{"formula": "SrCa2Au3", "sg": "P4/mmm", "xc": "r2SCAN", "shortest Ca–Au distance [Å]": 3.10, "shortest Sr–Au distance [Å]": 3.31}